crystal; space group; functional; mass density [g/cm³]; energy above the convex hull of competing phases [meV atom⁻¹]; cohesive energy [eV per atom]; DOS at the Fermi level [per eV per atom]
Co2Se2BrCl; Pmm2; r2SCAN+rVV10; 5.44; 112; 3.52; 0.16